DFT results

When strontium orthoborate (Pnnm, No. 58) is calculated with r²SCAN, the B–O nearest-neighbor distance is 1.38 Å and the Sr–O nearest-neighbor distance is 2.46 Å.

We ran r²SCAN on AgAuBa2Mg (P4/nmm, No. 129) and found that its bulk resistivity times mean free path along the axis where the product is largest is 91.3 ×10⁻¹⁶ Ω m².

We ran r²SCAN on Be13Zr (Fm-3c, No. 226) (remark: metallic, and in good metals electrons carry most of the heat) and found that its ratio of bulk to shear moduli (K/G) is 0.90, its speed of sound (longitudinal) is 10.6 km/s, its shear-wave speed cs is 7.12 km/s, its average sound speed v_avg is 7.78 km/s, its TD is 1117 K and its κL,min is 3.2 W/(m·K).

When CsRbSrI4 (I4mm) is calculated with r2SCAN+rVV10 shifted to the HSE06 gap, the refractive index perpendicular to the c axis at 589 nm is 1.78 and the refractive index for 589 nm light polarised parallel to the c-axis is 1.79.

When As4MgRu6 (P-6m2, No. 187) is calculated with r²SCAN, the C11 is 332 GPa, the C12 is 154 GPa, the C13 is 169 GPa, the C33 is 268 GPa and the C44 is 91.7 GPa.

When Cl2Cs6HI3 (C2/m, No. 12) is calculated with r2SCAN+rVV10, the atomic volume is 47 Å³ per atom.

We ran r2SCAN+rVV10 on Bi2Mg2Y (P-3m1, No. 164) and found that its unscreened Drude ħω_p is 3.64 eV, its lowest unscreened intraband plasma energy over electric-field directions is 0.94 eV, its lowest bulk plasmon energy is 12.39 eV, its αs (opaque sample) is 57 %, its VLT (10 nm film) is 34 % and its hyperbolic spectral bandwidth Δ(ħω) is 0.56 eV.

We ran r2SCAN+rVV10 on Al2Bi3Cs3 (P2_1/m, No. 11) and found that its aluminum electric field gradient (Vzz) is -1.33 ×10²¹ V/m², its EFG asymmetry parameter η at the Al site is 0.51, its unsigned quadrupole coupling constant (QCC) of Al is 4.70 MHz and its highest-frequency Al NQR line is 1.35 MHz.

When C10H20N4O3 (P-1, No. 2) is calculated with r2SCAN+rVV10, the mean Bader basin volume V_Bader of C is 7.4 Å3, the mean Bader basin volume V_Bader of H is 5.8 Å3, the mean Bader basin volume V_Bader of O is 14.9 Å3 and the mean Bader basin volume V_Bader of N is 13.2 Å3.

We ran r²SCAN on Pd3SnTi (Cmcm, No. 63) and found that its color coordinate L* is 76, its redness (a*) is 2, its color parameter b* is -2 and its CIELAB chroma is 3.

When Al23La4Ni6 (C2/m, No. 12) is calculated with r²SCAN, the mean Bader basin volume V_Bader of La is 21.8 Å3, the mean Bader basin volume V_Bader of Ni is 27.4 Å3 and the mean Bader basin volume V_Bader of Al is 13.7 Å3.

When BeCl5Rb3 (I4/mcm, No. 140) is calculated with r2SCAN+rVV10, the E_above_hull is 0.0 meV/atom, the energy of cohesion is 3.61 eV per atom and the crystallographic density Dx is 2.94 g cm⁻³.